Hg2MgTe3 (Imm2, no. 44) | PBEsol | bulk modulus B: 40 GPa
CaMg2PAs (P3m1, no. 156) | HSE06 | bulk modulus B: 58 GPa